Simulation summary

compound; symmetry; system; theory; result
Be1 Te4 Zn3; P3m1; +3.6% shear strain between [1-100] and [0001]; PBEsol; "total energy per atom referenced to zero strain 2.310 meV atom⁻¹; σ_shear 0.774 GPa"
Sn3SiGe4; P3m1; -2.4% biaxial strain in the (11-20) plane; optB88-vdW; "total energy per atom referenced to zero strain 11.33 meV atom⁻¹; mean in-plane stress (negative in compression) -2.774 GPa"